[GGA-PBEsol] HfPbSi2O8 (P3): electron effective mass = 1.23 m_0
[HSE06 hybrid DFT] Li₇O₆Ta (R3), [11-20], [1-100] shear strain component = +1.5% (remark: doubtful): electron effective mass = 2.48 m_0
[DFT-LDA] ordered GaTe₀.₂₅Se₀.₇₅ (P6₃mc), +0.5% [1-100] uniaxial strain: electron effective mass = 0.07 m_0
[r2SCAN+D3(BJ)] SSb₄Se₃Te₂ (R3m): electron effective mass = 0.16 m_0
[HISS+SOC] Lu₂O₅Pb₂ (P4/mmm): electron effective mass = 0.33 m_0
[rVV10] C₁₆H₄Br₄N₄ (P-1), +2.4% (100) biaxial strain (remark: doubtful): electron effective mass = 2.86 m_0
[rVV10] C₁₆H₁₁BrO (P1) (remark: doubtful): electron effective mass = 5.76 m_0
[r2SCAN meta-GGA] Ca₂O₆SbSc (P4/mmm): electron effective mass = 0.38 m_0